r2SCAN+rVV10 gives Ge3STe5 (P3m1) (on the lattice of Zr3STe5) a theoretical band-gap energy of 0.0 eV.
DFT (PBEsol) predicts that ZrRhNiZn (F-43m) (remark: doubtful: the cell is unstable against strain in DFT) has a second-order elastic constant C$_{11}$ of 155.7 GPa, a second-order elastic constant C$_{12}$ of 186.1 GPa and a second-order elastic constant C$_{44}$ of 65.72 GPa.
SevenNet-l3i5 (machine-learned potential) predicts that YAlO$_3$ perovskite (-1.2% [100] uniaxial strain) has an E$_{strain}$ of 1.025 meV per atom and a uniaxial stress (tension positive) of -2.609 GPa.
DFT (PBEsol) predicts that RhNiSi4 (R-3m) (remark: without LO-TO splitting) has a highest phonon wavenumber at q = 0 (without LO–TO splitting) of 378 cm^-1.
TPSSh gives wurtzite CdSe (-0.75% [11-20] uniaxial strain) a theoretical minimum direct band gap of 1.381 eV. Measurements on unstrained CdSe (α, P63mc) find a band gap of 1.74 eV (298 K).
DFT-LDA gives L12 NiPt$_3$ (remark: doubtful) a net magnetization of 0.3 Bohr magnetons per atom.
r2SCAN meta-GGA gives monoclinic Li$_3$Tl$_2$Br$_5$ (C2/m) ((001) biaxial strain, ε = -0.5%) an E$_{strain}$ of 0.174 meV per atom and a mean in-plane normal stress in the tension-positive convention of -0.200 GPa.
AM05 gives rhombohedral Cd$_2$Hg$_3$STe$_4$ (R3m) a cell volume per atom of 33 Å³/atom.
r2SCAN meta-GGA predicts that HfNbO4 (No. 119) has a mean density of states in a window of roughly ±0.2 eV centred on E$_F$ of 0.835 states/eV per atom, a directionally averaged bare plasma frequency of 2.022 eV, an intraband plasma energy for polarisation parallel to the basal plane of 2.443 eV, a ρ × λ (directional average) of 19.03 10⁻¹⁶ Ω m² and an in-plane ρλ product of 13.60 10⁻¹⁶ Ω m².
r2SCAN meta-GGA predicts that rhombohedral Al$_4$SiGe$_3$O$_{14}$ (R-3m) has a cell volume per atom of 9 Å³/atom.
DFT (PBEsol) predicts that monoclinic PbCd$_3$Se$_2$S$_2$ (C2) has an a of 13.37 Å, a unit cell dimension b of 5.865 Å, a unit-cell edge length c of 6.227 Å, a crystallographic density D$_x$ of 5.645 g cm⁻³, a ⟨d$_{NN}$⟩ of 2.590 Å and a lattice parameter β (conventional cell) of 112.5 deg.
PET-OMat-S (machine-learned potential) predicts that Nb3IrPd2 (P4/mmm) has an E$_{form}$ of -0.4 eV/atom.
r2SCAN meta-GGA gives orthorhombic BaCaMo$_4$O$_8$ (Amm2) (+1.2% [001] uniaxial strain) a longest Ca bond length in the first coordination shell of 2.602 Å.
HSE06+D3 predicts that TaNb2Se6H3 (Cm) has an average distance from Ta to its 3 nearest neighbors of 1.965 Å and an average distance from Nb to its 3 nearest neighbors of 1.954 Å.
r2SCAN-L predicts that tetragonal CaTiPt$_2$Al (I-4m2) has a cell volume per atom of 19 Å³/atom.
r2SCAN meta-GGA gives monoclinic Na$_2$LaBiTeS$_3$ (Pm) an E$_{form}$ of -1.4 eV/atom.
r2SCAN meta-GGA gives Sr2Cu2Ag (Immm) an EPC constant λ of 0.417 and an electronic mean free path ℓ at 300 K of 7.183 nm.
GFN1-xTB (tight binding) predicts that Al4As2PSb (I-4) (on the lattice of Ga4As2PSb) has a lowest zone-centre optic mode frequency (negative when imaginary) of 71.05 cm^-1.
AM05 predicts that orthorhombic LaCu$_2$ZnHg (F222) (remark: doubtful: it includes the strain energy of another functional's geometry) has an excess enthalpy over a mechanical mixture of I4/mmm LaCu$_2$Zn$_2$ and I4/mmm LaCu$_2$Hg$_2$ of 4.671 meV per atom.
HSEsol predicts that Ba2PtCuN (P4/mmm) has a cell volume per atom of 24 Å³/atom.
DFT-LDA gives rhombohedral RbYIn$_2$F$_6$ (R3) (at p = 6 GPa) a cell volume per atom of 16 Å³/atom.
DFT (PBEsol) predicts that tetragonal CuTlGeS$_4$ (I-4) has a theoretical band-gap energy of 0.5 eV.
rVV10 predicts that trigonal ZrVS$_3$Te (P3m1) (remark: without LO-TO splitting) has a highest phonon wavenumber at q = 0 (without LO–TO splitting) of 338 cm^-1.
r2SCAN meta-GGA gives tetragonal CaZn$_2$Ga$_4$ (I4/mmm) an E$_{form}$ of -0.2 eV/atom.